DFT results

With ωB97X-D3(BJ), we obtain for gaseous SnMeF⁻ (doublet, anion of: fluoro(methyl)tin) a distance between Sn and C of 2.227 Å, a distance between Sn and F of 2.043 Å and a C–Sn–F angle of 92 deg.
Calculations on the gas-phase ligand exchange SnCl2 + Zn(C2H5)2 → Sn(C2H5)Cl + Zn(C2H5)Cl with ωB97X-D3(BJ) yield an interatomic distance R(Sn-C) of the newly created bond in the first product of 2.17 Å, a BO_Mayer(Sn–C) of the new bond in product 1 of 1.01, a Hirshfeld charge q(Sn) in the first product of 0.41 e, a length of the newly formed Zn–Cl bond in the second product of 2.11 Å, a MBO(Zn–Cl) for the new bond in the second product of 1.02 and a Hirshfeld charge of the zinc atom in the second product of 0.50 e.
With ωB97X-D3(BJ), we obtain for gaseous Sn(tBu)(NMe2)3 (name: (tert-butyl)tris(dimethylamido)tin) a r(Sn-C) (center to ligand) of 2.149 Å, a r(Sn-N) (center to ligand) of 2.022 Å, a C–Sn–N angle of 113 deg, a narrowest N–Sn–N angle of 101 deg and a widest angle at tin between two Sn–N bonds of 116 deg.
With ωB97X-D3(BJ), we obtain for gaseous SnMe(NH2)3⁻ (doublet, anion of: triamido(methyl)tin) (remark: the ion is at best metastable) a distance between Sn and C of 2.180 Å, a shortest centre–ligand Sn–N bond distance of 2.087 Å, a maximum Sn–N distance (central atom to ligand) of 2.184 Å, a smallest C–Sn–N bond angle of 99 deg, a max. bond angle C-Sn-N of 106 deg and a narrowest N–Sn–N angle of 88 deg.
With ωB97X-D3(BJ), we obtain for gaseous Sn(nBu)Cl2⁻ (singlet, anion of: butyldichlorotin) a r(Sn-C) (center to ligand) of 2.199 Å, a r(Sn-Cl) (center to ligand) of 2.485 Å, a smallest C–Sn–Cl bond angle of 91 deg, a max. bond angle C-Sn-Cl of 92 deg and an angle Cl-Sn-Cl of 98 deg.
With PBE0-D3(BJ), we obtain for gaseous Sn(tBu)Cl3 a Sn-C internuclear separation (center-ligand) of 2.167 Å, a Sn-Cl internuclear separation (center-ligand) of 2.322 Å, a central Sn atomic charge from intrinsic atomic orbitals of 1.21 e and a Bader partial charge on the Sn centre of 1.86 e.
Calculations on gaseous SnMe2Br2 (name: dibromodimethyltin) with ωB97X-D3(BJ) yield a r(Sn-C) (center to ligand) of 2.114 Å, a r(Sn-Br) (center to ligand) of 2.463 Å, an angle Br-Sn-Br of 106 deg, a smallest Br–Sn–C bond angle of 107 deg, a max. bond angle Br-Sn-C of 108 deg and an angle C-Sn-C of 120 deg.
With ωB97X-D3(BJ), we obtain for gaseous Sn(vinyl)⁺ (singlet, cation of: vinyltin) a r(Sn-C) (center to ligand) of 2.083 Å.